Computed values

* the gas-phase reaction Ru(acac)2(CO) + SiH3OH → RuH(OSiH3)(acac)2(CO), second reactant: a molecular model of a lone silanol, in its smallest model; surface modeled: silica; acac: acetylacetonate: PW6B95-D3(BJ)//ωB97X-D3(BJ) (remark: not checked against measurements; the product's new H bridges the metal and a ligand's carbon; a species has a lower, rearranged form) ΔH of reaction at 298 K 94.1 kJ/mol